Calculated properties

[PBE+D3(BJ)] NbWS4 (niobium tungsten sulfide) in P-6m2: heat of formation = -1.06 eV/atom
[r2SCAN] Rb2PbCdI6 (rubidium lead cadmium iodide) in P4/mmm (remark: doubtful: it includes the strain energy of another functional's geometry): heat of formation = -1.21 eV/atom
[r2SCAN+rVV10] TaTi2Se6 (tantalum titanium selenide) in C2/m: heat of formation = -1.18 eV/atom
[LDA] ordered Ta0.75Nb0.25C in C2/m: heat of formation = -0.72 eV/atom
[LDA] Mn3AlC (manganese aluminum carbide) in Pm-3m: heat of formation = -0.22 eV/atom
[LDA] ordered K0.5Li0.5Se in P63/mmc (remark: doubtful: it includes the strain energy of another functional's geometry): heat of formation = -0.81 eV/atom
[r2SCAN] Ta3WMo4N4 (tantalum tungsten molybdenum nitride) in P4mm (remark: doubtful: it includes the strain energy of another functional's geometry): heat of formation = -0.71 eV/atom
[PBEsol] Cs4GaTaCl12 (cesium gallium tantalum chloride) in R-3m: heat of formation = -1.69 eV/atom
[PET-MAD-S 1.6 (machine-learned potential)] ordered ReSSe0.25Te0.75 in Pm (remark: doubtful: it includes the strain energy of another functional's geometry): heat of formation = -0.19 eV/atom
[PBEsol] B2AlAsSb2 in P3m1: heat of formation = 0.17 eV/atom
[rev-vdW-DF2] Sr2SbNbO6 in Pmm2: heat of formation = -2.60 eV/atom
[r2SCAN] LuBiTa2Se8 (lutetium bismuth tantalum selenide) in Cm (remark: doubtful: it includes the strain energy of another functional's geometry): heat of formation = -0.80 eV/atom